[DFT-PBEsol] BaMoPO6 (P312): K_0 = 115 GPa